orthorhombic Ba2CuO3 [Immm] by r²SCAN -> orientation-averaged linear expansion coefficient α(300 K) 12.8 ×10⁻⁶ K⁻¹, αL (full QHA, 300 K) 13.8 ×10⁻⁶ K⁻¹, average Gruneisen parameter at 300 K 1.58, rate of pressure rise with temperature at constant volume at 300 K 3.4 MPa/K, relative volume increase due to zero-point motion 0.65 % of volume, V(300 K) 17.26 Å^3/atom